Calculated properties

1. Cs3TaO4 in I-42m, (100) surface, 9.2 Å film: r2SCAN+D3(BJ)-ATM γ_surf 0.42 J/m^2
2. MgCu2SiSe3Te in Cm, (010) surface, 16.3 Å film: HSE06 γ_surf 0.45 J/m^2
3. (001) Y2Te3 surface in Fddd, 19.3 Å thick film: r2SCAN+SOC (remark: doubtful: it includes the strain energy of another functional's geometry) γ_surf 0.41 J/m^2
4. (010) Al2GaP2As surface in Imm2, 7.8 Å thick film: r²SCAN γ_surf 0.92 J/m^2
5. (100) LaRh2SbAs surface in P4/nmm, 6.6 Å thick film: vdW-DF-C09 (remark: doubtful: it includes the strain energy of another functional's geometry) γ_surf 1.47 J/m^2
6. (100) LaRhNiP2 surface in P4/nmm, 6.1 Å thick film: HISS (remark: doubtful: it includes the strain energy of another functional's geometry) γ_surf 1.12 J/m^2
7. (11-20) NbWSi2C4 surface in P3m1, 4.7 Å thick film: PBEsol γ_surf 2.17 J/m^2
8. (100) ScRu2P2 surface in I4/mmm, 4.0 Å thick film: PET-OMat-S (machine-learned potential) γ_surf 1.83 J/m^2